## amorphous InGaZnO4 with 6.9 OH per nm², band of the O-H stretch of hydrogen-bonded OH bonded to two Zn (one mode per cell) at the reacting site after the step O-H* + WF6 → O-WF5* + HF, 1.2 nm² cell
r2SCAN+rVV10 results
remark: not checked against measurements; one small patch, and a learned potential made the glass; the product may have lower forms
infrared intensity (per cell, field normal to the surface): 60 km/mol

## (10$\bar{1}$0) face of GaN whose topmost Ga atoms each carry one NH$_2$ and whose topmost N atoms each carry one H, band of the wag of NH2 bonded to Ga (mixed with the rock of NH2 bonded to Ga; the higher in wavenumber of 2 such; one mode per cell) at the reacting site after the step N-H* + HfCl4 → N-HfCl3* + HCl, 1.0 nm² cell
rev-vdW-DF2 results
remark: not checked against measurements; the product may have lower forms
infrared intensity (per cell, field normal to the surface): 1.7 km/mol

## clean Ru(0001), band of the antisymmetric deformation of CH3 bonded to N (2 modes per cell) at the reacting site after the step NMe2* → NMe* + CH3* (earlier: NMe2 is adsorbed alone), 1.0 nm² cell
rev-vdW-DF2 results
remark: not checked against measurements; the product may have lower forms
infrared intensity (per cell, field normal to the surface): 0.0 km/mol

## α-cristobalite SiO2(101) with 4.9 single silanols per nm², band of the O-H stretch of hydrogen-bonded OH bonded to Ge (the higher in wavenumber of 2 such; one mode per cell) at the reacting site after the step Ge-O-H* + Hf(NMe2)4 → Ge-O-Hf(NMe2)3* + HNMe2 (earlier: GeCl4 binds at O-H and loses Cl as HCl, then H2O replaces the grafted group's Cl with OH, releasing HCl (three times)), 1.6 nm² cell
r2SCAN+rVV10 results
remark: not checked against measurements; the product may have lower forms
infrared intensity (per cell, field normal to the surface): 27 km/mol